First-principles data

O6 Pb2 Sn1 Ti1 (P4mm, no. 99)
functional: DFT-r2SCAN
theoretical energy gap: 2.02 eV

tetragonal barium titanate (P4mm, no. 99), ε_biax = +1% in the (001) plane
functional: GW (G0W0@LDA)
theoretical energy gap: 3.30 eV
experiment: BaTiO3 (P4mm): band gap = 3.3 eV (n-type)

As2 Ga1 In1 (P3m1, no. 156)
functional: DFT-PBEsol
remark: doubtful: it includes the strain energy of another functional's geometry
ΔE_f: -0.23 eV per atom

C2 Si1 Ta1 (P3m1, no. 156)
functional: SevenNet-l3i5 (machine-learned potential)
average volume per atom: 12.3 A^3/atom